| Crystal | Space group | Method | Atomic volume [Å3/atom] |
|---|---|---|---|
| Ba5As2O2 | Ima2 | r2SCAN+rVV10 | 31.7 |
| ZnAlON | Pmc2_1 | r2SCAN | 11.0 |
| RbV5Se8 | C2/m | r2SCAN+rVV10 | 21.1 |
| BaSrO2 | Fd-3m | r2SCAN | 19.4 |
| ZnAlSbTe | R3m | r2SCAN+rVV10 | 28.7 |
| Ga2Se2S | Imm2 | r2SCAN+rVV10 | 23.7 |
| PdCrTiO6 | P42nm | r2SCAN | 10.2 |
| Sc2GeTe | R-3m | r2SCAN+rVV10 | 23.1 |